Al adatom on single-layer 1T-HfS₂, no chemical reaction with the support by rev-vdW-DF2 (remark: the same calculation in r2SCAN+rVV10 missed its lab check) -> binding energy relative to the free atom (positive = bound) 2.54 eV
lone Au adatom on TiN(111) with F filling all the sites that the next N layer would occupy, no chemical reaction with the support by PBEsol (remark: the same calculation in r2SCAN+rVV10 missed its lab check; the intact adatom is only metastable; an idealized termination) -> binding energy relative to the free atom (positive = bound) 0.33 eV
a single Ti adatom on bare rutile TiO2(110), unreacted with the surface by r2SCAN+rVV10 (remark: this method missed its lab check; the intact adatom is only metastable; depends on the slab's thickness) -> binding energy relative to the free atom (positive = bound) 5.24 eV
single Ni adatom on α-cristobalite SiO2(101) with 2.4 OSiMe3 and 2.4 OH per nm², no chemical reaction with the support by PBEsol (remark: the same calculation in r2SCAN+rVV10 missed its lab check; may include a change of the surface itself; an atom lies within the surface; rests on an intact structure that is metastable against reacting with the surface) -> binding energy relative to the free atom (positive = bound) 2.41 eV
single Rh adatom on hydroxylated monoclinic HfO2(-111), with 2.3 terminal OH and 2.3 bridging OH per nm², no chemical reaction with the support by HSE06+D3(BJ)//r2SCAN+rVV10 (remark: the same calculation in r2SCAN+rVV10 missed its lab check; may include a change of the surface itself) -> binding energy relative to the free atom (positive = bound) 2.54 eV
single Ti atom adsorbed on the pristine β-Si₃N₄(0001) surface, any adsorbate–surface reaction included by r2SCAN+rVV10 (remark: this method missed its lab check; it reacts with the surface, and a lower structure may well be missing; the surface is metastable, as it has a lower form) -> binding energy relative to the free atom (positive = bound) 7.18 eV
isolated Mn atom on pristine W₂N(001) (tetragonal, prototype β-Mo₂N), any adsorbate–surface reaction included by RPBE (remark: the same calculation in r2SCAN+rVV10 missed its lab check; it reacts with the surface, and a lower structure may well be missing; the surface is metastable, as it has a lower form) -> binding energy relative to the free atom (positive = bound) 3.41 eV
a single Sb adatom on Cu(100), unreacted with the surface by PBEsol (remark: the same calculation in r2SCAN+rVV10 missed its lab check) -> binding energy relative to the free atom (positive = bound) 4.02 eV